Calculated properties

| formula | case | method | remark | result |
|---|---|---|---|---|
| Si27C18O45H54 supercell representing low-k OSG (SiCOH) with 2 terminal methyls per 3 Si | reaction Si-CH3 + HF → Si-F + CH4 of one molecule with one Si-CH3 bond, at one 1.84 Å bond picked as typical, with the attacked Si bonded to 3 O and 1 C, and the leaving C to 3 H and 1 Si at angles of 110°, 111° and 111° to the bond, in the product | r2SCAN+rVV10 | the glass is a bond-switching model | net charge on the attacked Si by Bader partitioning 3.27 e; Bader charge of the fluorine from the molecule -0.85 e |
| amorphous SiO2 containing one OH for every six silicon atoms (simulated as Si36O75H6) | reaction Si-O + H2 → Si-H + H-O of one molecule with one Si-O bond, at one 1.64 Å bond picked for a low transition state, with the attacked Si bonded to 4 O, and the leaving O to 2 Si at an angle of 120° to the bond, in the product | r2SCAN+rVV10 | the glass is a bond-switching model | net charge on the attacked Si by Bader partitioning 3.13 e; AIM charge on the departing oxygen atom -1.47 e; net atomic charge of the molecule's attacking H from Bader analysis -0.64 e; atoms-in-molecules (AIM) net charge of the transferred hydrogen 0.67 e |
| amorphous hydrogenated silicon nitride (SiN:H) with 20 atomic percent hydrogen (simulation cell Si44N62H26) | reaction Si-N + H2O → Si-OH + H-N of one molecule with one Si-N bond, at one 1.71 Å bond picked as typical, with the attacked Si bonded to 4 N, and the leaving N to 3 Si at angles of 111° and 131° to the bond, at the transition state | r2SCAN+rVV10 | the glass is a bond-switching model; other bonds change too; the attacked bond doesn't fully break | net charge on the attacked Si by Bader partitioning 3.07 e; AIM charge on the departing nitrogen atom -2.20 e; Bader charge of the oxygen from the molecule -1.42 e; atoms-in-molecules (AIM) net charge of the transferred hydrogen 0.54 e |
| organosilicate glass (SiCOH) with CH3/Si = 1 (Si22C22O33H66 model) | reaction Si-CH3 + HCl → Si-Cl + CH4 of one molecule with one Si-CH3 bond, at one 1.84 Å bond picked as typical, with the attacked Si bonded to 3 O and 1 C, and the leaving C to 3 H and 1 Si at angles of 110°, 111° and 112° to the bond, at the transition state | r2SCAN+rVV10 | the glass is a bond-switching model | net charge on the attacked Si by Bader partitioning 3.18 e; AIM charge on the departing carbon atom -0.37 e; Bader charge of the chlorine from the molecule -0.73 e; atoms-in-molecules (AIM) net charge of the transferred hydrogen 0.03 e |
| amorphous Y2Si2O7 network | reaction Si-O + H2O → Si-OH + H-O of one molecule with one Si-O bond, at one 1.57 Å bond picked for a low transition state, with the attacked Si bonded to 4 O, and the leaving O to 1 Si and 1 Y at an angle of 139° to the bond, at the transition state | r2SCAN+rVV10 | a learned potential made the glass; other bonds change too; the highest of 2 saddles; the attacked bond doesn't fully break; a higher saddle may lie on the way | net charge on the attacked Si by Bader partitioning 3.22 e; AIM charge on the departing oxygen atom -1.50 e; Bader charge of the oxygen from the molecule -1.38 e; atoms-in-molecules (AIM) net charge of the transferred hydrogen 0.68 e |
| a-SiCN:H with 39 at.% H (modeled as Si36N22C28H54) | reaction Si-N + NH3 → Si-NH2 + H-N of one molecule with one Si-N bond, at one 1.77 Å bond picked for a low transition state, with the attacked Si bonded to 3 N and 1 C, and the leaving N to 3 Si at angles of 118° and 122° to the bond, at the transition state | r2SCAN+rVV10 | the glass is a bond-switching model | net charge on the attacked Si by Bader partitioning 2.99 e; AIM charge on the departing nitrogen atom -2.20 e; Bader charge of the nitrogen from the molecule -1.46 e; atoms-in-molecules (AIM) net charge of the transferred hydrogen 0.49 e |
| ordinary-density a-SiO2 constructed with a bond-switching algorithm | reaction Si-O + H2O → Si-OH + H-O of one molecule with one Si-O bond, at one 1.6 Å bond picked as typical, with the attacked Si bonded to 4 O, and the leaving O to 2 Si at an angle of 156° to the bond, before the molecule comes | r2SCAN+rVV10 | the glass is a bond-switching model | net charge on the attacked Si by Bader partitioning 3.27 e; AIM charge on the departing oxygen atom -1.63 e |
| organosilicate glass (SiCOH) with one methyl group to three Si (modelled as Si30C10O55H30) | reaction Si-CH3 + HCl → Si-Cl + CH4 of one molecule with one Si-CH3 bond, at one 1.84 Å bond picked for a low transition state, with the attacked Si bonded to 3 O and 1 C, and the leaving C to 3 H and 1 Si at angles of 111°, 111° and 111° to the bond, before the molecule comes | r2SCAN+rVV10 | the glass is a bond-switching model | net charge on the attacked Si by Bader partitioning 3.16 e; AIM charge on the departing carbon atom -0.71 e |
| hydrogenated amorphous silicon-carbon alloy (a-SiC:H) with 42 at.% H (model composition Si40C44H60) | reaction Si-Si + HCl → Si-Cl + H-Si of one molecule with one Si-Si bond, at one 2.49 Å bond picked for a low product, with the attacked Si bonded to 1 H, 2 C and 1 Si, and the leaving Si to 3 C and 1 Si at angles of 98°, 107° and 135° to the bond, at the transition state | r2SCAN+rVV10 | the glass is a bond-switching model; the highest of 3 saddles | net charge on the attacked Si by Bader partitioning 2.07 e; AIM charge on the departing silicon atom 2.10 e; Bader charge of the chlorine from the molecule -0.47 e; atoms-in-molecules (AIM) net charge of the transferred hydrogen 0.07 e |
| amorphous SiOCN with 11 at.% H (Si40O40N18C10H14 model) | reaction Si-C + H2 → Si-H + H-C of one molecule with one Si-C bond, at one 1.83 Å bond picked as typical, with the attacked Si bonded to 1 O, 1 N and 2 C, and the leaving C to 4 Si at angles of 105°, 107° and 117° to the bond, in the product | r2SCAN+rVV10 | the glass is a bond-switching model | net charge on the attacked Si by Bader partitioning 2.93 e; AIM charge on the departing carbon atom -2.17 e; net atomic charge of the molecule's attacking H from Bader analysis -0.66 e; atoms-in-molecules (AIM) net charge of the transferred hydrogen 0.04 e |
| silicon-rich hydrogenated amorphous silicon nitride (SiN:H) with 13% H (modelled as Si52N56H16) | reaction Si-Si + H2O → Si-OH + H-Si of one molecule with one Si-Si bond, at one 2.37 Å bond picked for a low product, with the attacked Si bonded to 3 N and 1 Si, and the leaving Si to 3 N and 1 Si at angles of 98°, 98° and 117° to the bond, before the molecule comes | r2SCAN+rVV10 | the glass is a bond-switching model | net charge on the attacked Si by Bader partitioning 2.43 e; AIM charge on the departing silicon atom 2.12 e |
| amorphous Si44O66 cell representing SiOₓ at x = 1.5 | reaction Si-O + H2O → Si-OH + H-O of one molecule with one Si-O bond, at one 1.6 Å bond picked as typical, with the attacked Si bonded to 4 O, and the leaving O to 2 Si at an angle of 156° to the bond, before the molecule comes | r2SCAN+rVV10 | the glass is a bond-switching model | net charge on the attacked Si by Bader partitioning 3.27 e; AIM charge on the departing oxygen atom -1.64 e |